Computed values

PtSrBaO₃ [No. 12] by DFT-PBEsol => directionally averaged hole effective mass (harmonic mean) 1.506 m₀, arithmetic mean of the Voigt and Reuss shear moduli 52.01 GPa, modulus of elasticity (Hill average) 134.2 GPa, ν (Hill average) 0.290, longitudinal sound velocity vl (polycrystalline) 4.669 km s⁻¹, transverse elastic wave velocity in the polycrystal 2.537 km s⁻¹
ScAl3 [R-3m] by PET-OMAD-S (machine-learned potential) => V/N 16.9 A^3/atom
NbCrSr₂O₆ [No. 12], P = 4 GPa by DFT-PBEsol (remark: not the ground state) => magnetic moment 0.30 Bohr magnetons per atom
Be₂HF₃ [No. 5] by HSE06+BSE => ground-state direct-exciton binding energy 2.728 eV, first bright exciton energy EX 7.088 eV, refractive index at λ = 589 nm from the Bethe–Salpeter equation 1.439